Calculated properties

Zr$_3$N$_2$ (No. 167), tin-on-zirconium substitution ($\mathrm{Sn_{Zr}}$), doped with 8.33% tin
functional: DFT-PBE
density of states within about 0.4 eV of the Fermi level: 0.470 states/eV per atom

InGaAlP$_3$ (No. 156)
functional: DFT-PBEsol
formation energy: -0.37 eV/atom

ZnGeBr$_6$ (No. 146), two-dimensional structure, 5L
functional: PBEsol+D3
remark: doubtful
ionization energy: 6.79 eV

Pb$_3$S$_2$Se (No. 164)
functional: PET-OMat-S (machine-learned potential)
volume: 28.0 Å³/atom

PtCu$_2$ (No. 71)
functional: RPBE
remark: doubtful: it includes the strain energy of another functional's geometry
formation energy: -0.12 eV/atom

RbKCl2 (R-3m), (11-20) surface, 6.8 Å film
functional: PET-OMat-S+D3(BJ) (machine-learned potential)
surface energy: 0.34 J/m2

HfCuGe (001) (No. 139), t$_{film}$ = 20.0 Å
functional: DFT-PBEsol
mean distance to the nearest neighbour: 2.594 Å
distance between the film's outermost nuclei: 17.51 Å
shortest distance between two atoms: 2.522 Å

HfZrTi$_2$N$_4$ (No. 47), neutral missing hafnium atom ($\mathrm{v_{Hf}}$), supercell of 32 atoms
functional: DFT-PBEsol
density of states within about 0.4 eV of the Fermi level: 0.386 states/eV per atom